formula & symmetry & functional & remark & formation energy referenced to the C2 phases of Mg$_{2}$AsP$_{3}$ and Mg$_{2}$Bi$_{3}$As [meV per atom] \\
\hline
BiMg$_{2}$AsP$_{2}$ & P1 & WC & doubtful: it includes the strain energy of another functional's geometry & 20.50 \\
Bi$_{2}$Mg$_{2}$AsP & C2 & HSE & doubtful: the cell and its end members may not have kept one structure & 28.25 \\